With r2SCAN+rVV10 with HSE06 band edges, we obtain for Bi replacing Cd (Bi_Cd) in ordered Mg0.75Cd0.25Te (P-43m) (alloy with an ordered atomic arrangement) a zero-phonon line for hole capture in charge state 0 of 1.84 eV, a structural relaxation energy after a defect of charge 0 captures a hole of 0.78 eV, an average phonon energy for hole capture in charge state 0 of 13 meV, a lower-bound Huang-Rhys factor for capture of a hole by the defect with charge 0 of 59.8, a classical energy barrier for hole capture by multiphonon emission at charge 0 of 0.37 eV and a FWHM at room temperature of the luminescence from hole capture by a centre of charge 0 of 0.48 eV.